silver cadmium gallium telluride AgCd$_{2}$GaTe$_{4}$ [I$\bar{4}$2m] / r²SCAN+rVV10 / rms vibrational amplitude of silver along a single axis at T = 0 K: 0.054 Å / rms vibrational amplitude of cadmium along a single axis at T = 0 K: 0.049 Å / rms vibrational amplitude of gallium along a single axis at T = 0 K: 0.047 Å / rms vibrational amplitude of tellurium along a single axis at T = 0 K: 0.042 Å
barium strontium calcium telluride BaSrCa$_{2}$Te$_{4}$ [P2/m], T = 600 K / r²SCAN+rVV10 / κ$_{L}$,a: 2.3 W m-1 K-1 / lattice thermal conductivity along the b axis: 2.4 W m-1 K-1 / lattice thermal conductivity along the c axis: 2.3 W m-1 K-1
cesium palladium fluoride CsPdF$_{3}$ [Pm$\bar{3}$m] / r2SCAN / rms vibrational amplitude of cesium along a single axis at T = 298 K: 0.107 Å / rms vibrational amplitude of palladium along a single axis at T = 298 K: 0.075 Å / rms vibrational amplitude of fluorine along a single axis at T = 298 K: 0.114 Å
Co-Al compound Co$_{8}$Al [I4/mmm] / PBEsol / resistivity ρ at 300 K: 4.3 micro-ohm cm
silver bismuth tungsten oxide AgBiW$_{2}$O$_{8}$ [I$\bar{4}$], T = 300 K / r2SCAN / median mean free path of heat-carrying phonons: 1.9 nm / median velocity of the phonons responsible for heat conduction: 1.7 km/s / median τ$_{ph}$ (heat carriers): 1.5 ps
B2 Ba1 F8 [C2/m], mobile electrons / r²SCAN + spin-orbit coupling / S (300 K, doping 1e+18 cm⁻³): -498 μV K⁻¹ / S (300 K, doping 1e+19 cm⁻³): -303 μV K⁻¹ / S (300 K, doping 1e+20 cm⁻³): -130 μV K⁻¹ / S (300 K, doping 1e+21 cm⁻³): -45 μV K⁻¹
Cd1 Hg1 S1 Te1 [R3m] / HSE06 / electronic contribution to the dielectric constant: 8.61 / refractive index n: 2.94 / refractive index anisotropy (Δn): 0.272 / sub-gap reflectivity R: 0.242 / electronic polarizability: 20.4 Å³ per formula unit
hafnium molybdenum oxide HfMoO$_{4}$ [C2/m] / r²SCAN+U / square root of the a-axis mean-square displacement of O at 298 K: 0.078 Å / O rms displacement from equilibrium along b, ⟨u_b²⟩^(1/2), at 298 K: 0.078 Å / rms displacement of O along c at 298 K: 0.067 Å
GeV2O4F2 [Pnma] / r²SCAN+U / net magnetic moment μ: 0.00 μ_B/atom
Y-Zn compound Y$_{2}$Zn$_{17}$ [R$\bar{3}$m] / r2SCAN / mean on-site interatomic force constant (IFC) for Y: 98 N/m / mean on-site interatomic force constant (IFC) for Zn: 88 N/m
Sr2AgRuO6 [R3] / r2SCAN (remark: without LO-TO splitting) / highest optical phonon frequency at Γ: 598 cm⁻¹
As1 F1 O4 Zr1 [C2/m], holes / r²SCAN + spin-orbit coupling (remark: The holes are so heavy that they may hop rather than move in bands, which the calculation assumes) / S (600 K, doping 1e+18 cm⁻³): 832 μV K⁻¹ / S (600 K, doping 1e+19 cm⁻³): 633 μV K⁻¹ / S (600 K, doping 1e+20 cm⁻³): 435 μV K⁻¹ / S (600 K, doping 1e+21 cm⁻³): 234 μV K⁻¹